Computed values

fluorite-type cobalt disilicide (Fm-3m) by revPBE (remark: doubtful: it includes the strain energy of another functional's geometry) -> formation energy -0.40 eV per atom; vs experimental value: formation enthalpy = -24.6 kcal/mol, or -0.356 eV/atom (298 K)
NbCo2 (Fd-3m), Au substituting for Co, 1 in 16 by PBEsol -> DOS within ~0.4 eV of EF 1.493 states/eV per atom
ThSc3As4 (Pm-3m), Sn(As) defect (next to 6 Sc), x_Sn = 12.5% by r²SCAN -> a-axis length 5.725 angstrom, average distance from the dopant site to its 6 nearest neighbors 2.927 angstrom, change in average atomic volume 2.422 %
ordered InP0.4Sb0.6 (Imm2) by PET-MAD-S 1.6 (machine-learned potential) -> volume per atom 30.9 Å³ per atom
(100) CoNiAl2 surface (P21), 9.1 Å slab by PBE (remark: doubtful: it includes the strain energy of another functional's geometry) -> surface energy 1.80 J/m^2
RhCoAl2 (P4/mmm) by PBE -> net magnetic moment μ 0.07 μB/atom
ordered Hf0.25Zr0.75O2 (Amm2), Ta(Zr) defect (site 1 of 2), 1/6 substitution by PBE -> a-axis length 3.621 angstrom, unit-cell edge length b 7.220 angstrom, lattice parameter c 10.47 angstrom, average distance from the dopant site to its 4 nearest neighbors 2.004 angstrom, change in average atomic volume -0.672 %
(10-10) Sn3SeTe2 surface (P-3m1), 7.6 Å slab by PBEsol -> VBM depth below vacuum 4.85 eV
Bi2Sb4Se3Te6 (C2/m), 2D sheet, 2-layer stack by PBE+D3(BJ) -> VBM depth below vacuum 4.86 eV
Ta2WMoP4 (Cm) by r²SCAN+rVV10 -> DOS within ~0.4 eV of EF 0.393 states/eV per atom
(10-10) CoNi2Al3 surface (P-3m1), 10.5 Å slab by LDA -> DOS within ~0.2 eV of EF 0.652 states/eV per atom
In2Ga4AlAuSb8 (Cm) by PET-MAD-S 1.6 (machine-learned potential) -> S-wave velocity of the polycrystalline material 1.912 km/s, Debye temperature ΘD from the average sound velocity 203.9 K
GaAlPAs (R3m) by r²SCAN -> calculated largest gap near EF 1.678 eV, calculated HOMO-LUMO gap 1.678 eV
(11-20) lithium bismuthate surface (R-3c), 10.8 Å slab by LDA -> VBM depth below vacuum 7.63 eV
SnSiGeO6 (P1) by vdW-DF -> mixing enthalpy with respect to C2 SnGe2O6 and C2 SnSi2O6 7.725 meV/atom
(111) gold surface, 9.4 Å slab by r²SCAN+D3(BJ) -> DOS within ~0.2 eV of EF 0.287 states/eV per atom
lithium aluminide, (110)-cut slab, roughly 11 Å in thickness, outermost Li sites occupied by Cd by LDA (remark: doubtful) -> DOS within ~0.2 eV of EF 0.348 states/eV per atom
(100) Te5Se surface (C2), 5.8 Å slab by LDA -> conduction band minimum below the vacuum level 5.47 eV
ordered Hf0.8Zr0.2C (C2/m), Hf(i)⁰ defect, 30-atom supercell, referenced to the pure elements by PBEsol -> E_f 10.51 eV
ZrTe2 (P-3m1), sheet, 1 layer by LDA -> DOS within ~0.2 eV of EF 0.351 states/eV per atom
Cd2HgS3 (P3m1), V(S)⁰ defect (site 4 of 6), 36-atom supercell, referenced to the pure elements by revTPSS (remark: doubtful: it includes the strain energy of another functional's geometry) -> E_f 1.54 eV
Mn3Ir (P63/mmc) by PET-OMat-S (machine-learned potential) -> volume per atom 11.6 Å³ per atom
HfSn2Te5Se, 2D sheet by PBE (remark: doubtful) -> workfunction 5.13 eV
IrNiGe2 (P21/m) by r²SCAN -> calculated band-gap energy 0.00 eV